{"compound": "monoclinic ZrO2", "system": "F_i–N_O complex, charge -1, spin 1/2, on the O site with 3 Zr at a mean 2.09 Å, about C1 symmetry, nucleus: Zr with 7 O at 2.05 to 2.29 Å, 4.4 Å from the atom with the most spin", "method": "hybrid DFT (HSE06)", "remark": "this charge is never the stable one; the isotropic part is numerically unsure by about 3 MHz; the isotropic part lacks core polarization", "A(⁹¹Zr) principal value (smallest in magnitude) [MHz]": -3.92, "intermediate-magnitude principal value of the ⁹¹Zr hyperfine tensor [MHz]": -4.02, "zirconium-91 principal hyperfine coupling (largest in magnitude) [MHz]": -7.58}
{"compound": "Hf1 O4 Zr1", "space_group": "Pc, no. 7", "system": "Y_Hf–W_Hf complex, polar orthorhombic phase, Hf and Zr in alternate (001) planes, charge 0, spin 1/2, about C1 symmetry, nucleus: Zr with 7 O at 2.02 to 2.27 Å, 3.41 Å from the atom with the most spin", "method": "hybrid DFT (HSE06)", "remark": "hardly checked against measurements for such a metal; the isotropic part is numerically unsure by about 3 MHz; the isotropic part lacks core polarization", "A(⁹¹Zr) principal value (smallest in magnitude) [MHz]": -5.43, "intermediate-magnitude principal value of the ⁹¹Zr hyperfine tensor [MHz]": -6.09, "zirconium-91 principal hyperfine coupling (largest in magnitude) [MHz]": -8.00}